Computed values

[r²SCAN] O vacancy with 2 added F atoms near the amorphous HfO2/amorphous SiO2 interface, 1.2 Å into the amorphous HfO2 from interface 1 (remark: one site in one model; includes a wider rearrangement of the stack; not checked against measurements): E_B (bound if positive) relative to 2 separate interstitial F atoms at 4.7 Å in a-HfO2, for E_F = E_CBM(a-HfO2) = -0.25 eV